Simulation summary

| Compound | Space group | Case | Theory | Remark | Formation enthalpy [eV per atom] | experimental value |
|---|---|---|---|---|---|---|
| Al4CoNi | P3m1, no. 156 | - | GGA-PBEsol | - | -0.24 | - |
| Ti2InAl | P4/mmm | - | r²SCAN | - | -0.36 | - |
| AlRuLa | C2/m, no. 12 | - | HSE | - | -0.55 | - |
| Pt9Nb2Mg | P4/mmm, no. 123 | - | HSE | - | -0.80 | - |
| Sr2PtO4 | Cmmm | - | MACE-MPA-0 (machine-learned potential) | - | -2.04 | - |
| ordered NbVRuAl0.75Ga0.25 | P-43m, no. 215 | - | PET-OMat-S (machine-learned potential) | - | -0.33 | - |
| BaPbSn2O6 | Amm2 | - | LDA | doubtful: it includes the strain energy of another functional's geometry | -2.13 | - |
| MnPbIn2Cl6 | R-3, no. 148 | - | MACE-MPA-0 (machine-learned potential) | - | -1.11 | - |
| Ru3Co4Sn2 | P-3m1 | - | HSE | not the ground state; doubtful: this method may have relaxed the cell to another structure than the given one | -0.05 | - |
| PtPdCo6Cr8 | P2/m, no. 10 | - | r²SCAN | - | 0.15 | - |
| MnB2 (manganese diboride) | Pmmn, no. 59 | - | optPBE-vdW | - | -0.33 | MnB2 (P6/mmm): formation enthalpy -94.2 kJ/mol (298 K) |
| TiPdNiGa | F-43m | - | MS-B86bl | - | -0.63 | - |
| MnRbC3N3 | Fm-3m, no. 225 | - | SevenNet-0 (machine-learned potential) | - | -0.21 | - |
| ordered Mg0.25Zn0.75Ni | P4/mmm, no. 123 | - | GGA-PBEsol | - | -0.24 | - |
| Al2Ga2N3P | R3m, no. 160 | - | PET-MAD-S 1.6 (machine-learned potential) | - | -0.84 | - |
| YNa2AsO4 | P2/m, no. 10 | - | MACE-MPA-0 (machine-learned potential) | - | -2.10 | - |
| Au2SrGeS2Se2 | P21212, no. 18 | P21212 ordering, 54% unlike pairs | WC | doubtful: it includes the strain energy of another functional's geometry | -0.60 | - |
| CuV2O6 | Amm2 | - | r²SCAN | - | -2.06 | - |
| Zn3Ni2Ti2 | C2/m, no. 12 | - | MACE-MPA-0 (machine-learned potential) | - | -0.29 | - |
| AlNaGeSe4 | I-4, no. 82 | - | HSE | - | -0.82 | - |
| Cu4SrP3 | P4/mmm, no. 123 | - | r²SCAN | - | -0.46 | - |
| V5Ge | Cmmm, no. 65 | - | GGA-PBEsol | - | -0.21 | - |
| Sn2Ge5Se7 | R-3m, no. 166 | - | SG4 | doubtful: it includes the strain energy of another functional's geometry | -0.30 | - |
| AlIn5P5Sb | P3m1, no. 156 | - | r²SCAN | - | -0.35 | - |